Within GGA-PBE, a neutral boron-on-phosphorus antisite defect (site 2 of 4) in AlB2GaP4 (P3m1) (32-atom cell, from the pure elements) (remark: doubtful: it includes the strain energy of another functional's geometry) is found to have a formation energy of 1.4 eV.